an O vacancy in amorphous In-Ga oxide (In:Ga = 1:2) (180-atom sample no. 4) was studied in r2SCAN + transition-state theory (remark: a learned potential made the glass; not checked against measurements; corrected for the glass's own relaxation), where its log10 of the defect diffusion coefficient in cm²/s for charge state +2 at 100 °C equals -17.0.
Within r2SCAN + transition-state theory, H at an interstitial site in a-Ga₂O₃ (180-atom sample no. 4) (remark: a learned potential made the glass; the activation energy is too high, to judge by measurements) is found to have a trap-limited defect diffusivity at 100 °C as log10(D in cm²/s), E_F at the CBM, trapping in charge state -1 of -16.1, a trap-limited defect diffusivity at 200 °C as log10(D in cm²/s), E_F at the CBM, trapping in charge state -1 of -13.1 and a trap-limited defect diffusivity at 300 °C as log10(D in cm²/s), E_F at the CBM, trapping in charge state -1 of -11.2.